| Crystal | Symmetry | System | Method | CBM depth below vacuum [eV] | experimental value |
|---|---|---|---|---|---|
| (11-20)-oriented rhombohedral germanium telluride surface | - | 16.9 Å thick | SCAN | 4.21 | GeTe (R3m): electron affinity 4.2 eV (2e+20 carriers per cm³, from Al-Al2O3-GeTe junction, tunnelling) |
| (010)-oriented Si2CGe surface | Cm | 3.4 Å thick | DFT (LDA) | 4.27 | - |
| (11-20)-oriented Cd2Zn3S5 surface | R3m | 6.0 Å thick | rev-vdW-DF2 | 4.20 | - |
| (11-20)-oriented Ga4AlP4As surface | R3m | 7.8 Å thick | DFT-PBEsol | 4.26 | - |
| (001)-oriented anatase hafnium oxide surface | I41/amd | 7.9 Å thick | DFT-HSE06 | 1.71 | HfO2 (phase not stated): electron affinity 2.5 eV |
| NaSi2N3 | Cmc21 | (110) surface, 4.8 Å film | HSE06@PBE | 1.18 | - |
| 6R-lead iodide | R-3m | 2D sheet, 2 monolayers | PBE+D3(BJ) | 3.79 | - |
| Zn2SSe | R3m | (11-20) surface, 5.8 Å film | DFT-PBEsol | 3.71 | - |